First-principles data

| Formula | Space group | Case | Theory | Remark | Result |
|---|---|---|---|---|---|
| octalithium silicate | P6₃cm | n-type conduction | r²SCAN + spin-orbit coupling | - | thermoelectric power (TEP) at room temperature with doping of 1e+18 per cubic centimetre -434 μV/K; thermoelectric power (TEP) at room temperature with doping of 1e+19 per cubic centimetre -240 μV/K; thermoelectric power (TEP) at room temperature with doping of 1e+20 per cubic centimetre -85 μV/K |
| Na2SnO3 | C2/c | holes | r²SCAN + spin-orbit coupling | The holes are so heavy that they may hop rather than move in bands, which the calculation assumes | thermoelectric power (TEP) at room temperature with doping of 1e+18 per cubic centimetre 872 μV/K; thermoelectric power (TEP) at room temperature with doping of 1e+19 per cubic centimetre 674 μV/K; thermoelectric power (TEP) at room temperature with doping of 1e+20 per cubic centimetre 476 μV/K; thermoelectric power (TEP) at room temperature with doping of 1e+21 per cubic centimetre 280 μV/K |
| Hg2SnSiAs4 | I-4 | electrons | r²SCAN + spin-orbit coupling | The undoped crystal's own electrons and holes change the coefficient by 10 μV/K or more up to 10¹⁸ per cm³ at 300 K, up to 10¹⁸ at 600 K and up to 10¹⁹ at 900 K, and the second set's often at heavier doping and lower temperature too. Those values hang on the gap, and on giving electrons and holes the same relaxation time. r2SCAN usually makes a gap too narrow | thermoelectric power (TEP) at room temperature with doping of 1e+18 per cubic centimetre -78 μV/K; thermoelectric power (TEP) at room temperature with doping of 1e+19 per cubic centimetre -39 μV/K |
| ordered Hg₀.₅Cd₀.₅Te | Cm | mobile holes (h⁺) | r²SCAN + spin-orbit coupling | The undoped crystal's own electrons and holes change the coefficient by 10 μV/K or more up to 10¹⁸ per cm³ at 300 K, up to 10¹⁹ at 600 K and up to 10¹⁹ at 900 K, and the second set's often at heavier doping and lower temperature too. Those values, of which some even have their sign reversed, hang on the gap, and on giving electrons and holes the same relaxation time. r2SCAN usually makes a gap too narrow. HSE06 gives these bands a gap of 0.46 eV | thermoelectric power (TEP) at room temperature with doping of 1e+18 per cubic centimetre 224 μV/K; thermoelectric power (TEP) at room temperature with doping of 1e+19 per cubic centimetre 250 μV/K; thermoelectric power (TEP) at room temperature with doping of 1e+20 per cubic centimetre 94 μV/K; thermoelectric power (TEP) at room temperature with doping of 1e+21 per cubic centimetre 27 μV/K |
| Pd₃Bi₂S₂ | C2/m | mobile holes (h⁺) | HSE06 + spin-orbit coupling | - | thermoelectric power (TEP) at room temperature with doping of 1e+18 per cubic centimetre -5 μV/K; thermoelectric power (TEP) at room temperature with doping of 1e+19 per cubic centimetre -5 μV/K; thermoelectric power (TEP) at room temperature with doping of 1e+20 per cubic centimetre -5 μV/K; thermoelectric power (TEP) at room temperature with doping of 1e+21 per cubic centimetre -7 μV/K |
| Sb₄O₅Cl₂ | P2₁/c | n-type conduction | r²SCAN + spin-orbit coupling | - | thermoelectric power (TEP) at room temperature with doping of 1e+18 per cubic centimetre -518 μV/K; thermoelectric power (TEP) at room temperature with doping of 1e+19 per cubic centimetre -324 μV/K; thermoelectric power (TEP) at room temperature with doping of 1e+20 per cubic centimetre -155 μV/K; thermoelectric power (TEP) at room temperature with doping of 1e+21 per cubic centimetre -55 μV/K |
| La₂(CN₂)NCl | Cmmm | n-type conduction | HSE06 + spin-orbit coupling | - | thermoelectric power (TEP) at room temperature with doping of 1e+18 per cubic centimetre -475 μV/K; thermoelectric power (TEP) at room temperature with doping of 1e+19 per cubic centimetre -280 μV/K; thermoelectric power (TEP) at room temperature with doping of 1e+20 per cubic centimetre -115 μV/K; thermoelectric power (TEP) at room temperature with doping of 1e+21 per cubic centimetre -52 μV/K |
| Ag₂Zn₂TeO₆ | C2/m | n-type conduction | r²SCAN + spin-orbit coupling | - | thermoelectric power (TEP) at room temperature with doping of 1e+18 per cubic centimetre -393 μV/K; thermoelectric power (TEP) at room temperature with doping of 1e+19 per cubic centimetre -203 μV/K; thermoelectric power (TEP) at room temperature with doping of 1e+20 per cubic centimetre -63 μV/K |